DFT results

RuCoGa2 (space group No. 12) / SOGGA11 / density of states within about 0.4 eV of the Fermi level: 0.784 states/eV per atom